Simulation summary

Within LDA, a bilayer of H-WSeTe (Se-W-Te from the bottom) in AbA BaB stacking (sites lettered from the bottom, anions in capitals) (remark: not checked against measurements) is found to have an interlayer spacing between the facing atomic planes of 3.171 Å, an electrostatic potential step (vacuum above minus below) of 1238.4 mV, an interlayer shear mode of rigid layers of 17.8 cm-1 and an interlayer breathing mode of rigid layers of 26.8 cm-1.
H2SO4-mediated Si–N bond cleavage in the Si(OH)3-NH2 cluster model of SiN_x in water (3 further explicit waters, etchant at 1 mol/L, its parts already together, associative path) was studied in ωB97M-V/C-PCM//B3LYP-D4 (remark: this method missed its lab check; the change with temperature is unreliable; ωB97M-V's Si-N barriers are far below those from measured etch rates), where its log10 of the Eyring rate per bond in s⁻¹ (160 °C, 1 mol/L of preassociated etchant) equals 11.1.
The Mn_Ga–Zn_Ga center in wurtzite gallium(III) nitride (P63mc, #186) (charge +1, spin 1, about Cs symmetry, nucleus: Ga with 4 N at 1.93 to 2.03 Å, 3.2 Å from the atom with the most spin) was studied in HSE06 (remark: the isotropic part lacks core polarization), where its isotropic ⁶⁹Ga hyperfine coupling a equals 24.0 MHz and its axial ⁶⁹Ga hyperfine coupling b (A∥ = a + 2b) equals 1.54 MHz.
MoO2Br2* + Al* → MoO2Br* + AlBr* on Mo(321) predosed to 5.4 Al per nm² (1.11 nm² cell) was studied in r2SCAN+rVV10//rev-vdW-DF2 (remark: the same calculation in rev-vdW-DF2 missed its lab check on clean surfaces' barriers; it may split as it lands), where its activation barrier from the separately adsorbed reactants equals 0.40 eV.